F on O's site in amorphous InGaZnO4, at an O site originally bonded to Ga at 1.84 Å, Ga at 1.88 Å, Zn at 2.03 Å / hybrid DFT (HSE06) (remark: a learned potential made the glass; not checked against measurements; one site in one model) / energy change on filling the oxygen vacancy from ½F₂ (charge 0 before and +1 after, Fermi level at the conduction band edge, negative if favourable) -4.08 eV / energy change on filling the oxygen vacancy from ½F₂ (charge +2 before and +1 after, Fermi level at the conduction band edge, negative if favourable) -4.21 eV